First-principles data

Q: What does G0W0@ωB97X-D3(BJ)//ωB97X-D3(BJ) give for gaseous AlMe2(OH2) (name: aquadimethylaluminium) (remark: not checked against measurements)?
A: The ionization energy of occupied level 1, counted from the highest, degenerate levels grouped is 6.3 eV, the ionization energy of occupied level 2, counted from the highest, degenerate levels grouped is 9.4 eV, the ionization energy of occupied level 3, counted from the highest, degenerate levels grouped is 9.7 eV, the ionization energy of occupied level 4, counted from the highest, degenerate levels grouped is 11.3 eV, the ionization energy of occupied level 5, counted from the highest, degenerate levels grouped is 11.8 eV and the ionization energy of occupied level 6, counted from the highest, degenerate levels grouped is 13.2 eV.